DFT results

[r²SCAN] Al7N8Y (#8): atomic volume = 11 A^3/atom
[r²SCAN] Ba8Ca2F23Li6N (#139): shear modulus = 40 GPa, Young's modulus (Y) = 101 GPa
[r²SCAN] Fe3Ga2 (#166): formation enthalpy = -0.1 eV per atom
[r²SCAN] Bi2Co12Fe10Na (#123): formation enthalpy = -0.1 eV per atom
[QSGW] HgMg3Se4 (#31): theoretical bandgap energy = 3.7 eV
[r²SCAN] NPt2Zr2 (01-11) surface (#164): work function Φ = 3.5 eV
[HSE06] Lu3V8PO24 (P1): theoretical minimum vertical gap between the valence and conduction bands = 2.58 eV, density = 5.55 g/cm³
[r2SCAN+rVV10] Cs2Mo6Se3S3 (P-3): theoretical bandgap energy = 0.4 eV